Computed values

r²SCAN predicts that an O atom (bonded to 2 In and 1 Zn; 2.87 Å from the defect) at an O vacancy holding one H (charge +1; as H on metal; the missing O was bonded to 1 In, 1 Ga and 2 Zn; nearest metals Ga at 1.9 Å, Zn at 2.4 Å, Zn at 2.5 Å, In at 2.8 Å and Ga at 3.3 Å) in InGaZnO4 quenched into the amorphous state at 270 K ps⁻¹ (remark: such values missed their lab check; a learned potential made the glass) has a ¹⁷O quadrupole coupling C_Q (eQV_zz/h) of 4.32 MHz and a quadrupole asymmetry parameter η of 0.36.